Calculations on a single nickel adatom at the B-type step edge, with its triangular microfacet, on ruthenium (0001) with PBEsol yield a nearest-neighbor Ru distance at the step foot of 2.38 angstrom, a Bader atomic charge at the step foot of -0.01 e and a magnitude of the Hirshfeld-partitioned spin moment at the step foot of 0.00 μ_B.